According to r2SCAN+rVV10, Cs2K8U5O20 in I4/mmm has a calculated density of 5.49 g/cm^3, a formation energy ΔE_cp relative to the most competing phases of 0 meV/atom and an energy of cohesion of 5.62 eV per atom.

According to r2SCAN, Os1 Y3 in Pnma, No. 62 has a calculated density of 7.06 g/cm^3, a formation energy ΔE_cp relative to the most competing phases of -20 meV/atom, an energy of cohesion of 5.36 eV per atom and a density of states at the Fermi level of 0.69 per eV per atom.

As measured, Ga1 Na1 O2 (β-NaFeO2 type, Pna21) has a density of 3.91 g/cm³. According to r2SCAN, Ga1 Na1 O2 in R-3m, No. 166 has a calculated density of 5.04 g/cm^3.

At the r2SCAN level, F2 O3 Pd2 in C2/m, No. 12 shows a calculated density of 6.31 g/cm^3, a formation energy ΔE_cp relative to the most competing phases of 70 meV/atom and an energy of cohesion of 3.40 eV per atom.